Calculated properties

| Formula | Case | Theory | Remark | Electric quadrupole coupling constant C_Q of the O-17 nucleus [MHz] | Quadrupolar asymmetry |
|---|---|---|---|---|---|
| InGaZnO4 in a low-density amorphous state at 5.24 g/cm³ | O atom (bonded to 2 Ga and 2 Zn; 3.66 Å from the defect) at an O vacancy holding two H (charge +2; as one H on metal and a hydroxyl; the missing O was bonded to 2 In and 2 Zn; nearest metals In at 2.0 Å, In at 2.2 Å, Zn at 2.2 Å, Zn at 2.3 Å and Ga at 3.4 Å) | r²SCAN | such values missed their lab check; a learned potential made the glass | -3.19 | 0.88 |